Simulation summary

compound & symmetry & functional & result \\
\hline
Cs2Tl2CdF6 & C2/m & DFT (r2SCAN) & m_h* at 12° from [10−1] 2.9 m₀; effective hole mass parallel to b 3.8 m₀; m_h* at 19° from [101] 13 m₀ \\
In4B6O15 & R3 & DFT (r2SCAN) & average partial charge on indium by Bader partitioning 2.05 e; average partial charge on boron by Bader partitioning 2.43 e; average partial charge on oxygen by Bader partitioning -1.52 e \\
Ca2 Se4 Sr1 Y1 & P2/m & r2SCAN+rVV10 & volume-specific absorption cross-section σ_abs/V of a small sphere in H₂O (400–700 nm) 2.3 μm²/μm³; volume-specific absorption cross-section σ_abs/V of a small sphere in H₂O (700–1350 nm) 23 μm²/μm³ \\
C28H28Cl2Sn2 & P-1 & r2SCAN+rVV10 & elastic shear modulus 3.6 GPa; elastic modulus 9.5 GPa; ν 0.34; density 1.75 g/cm^3; B 8.6 GPa; universal anisotropy index A^U 6.7 \\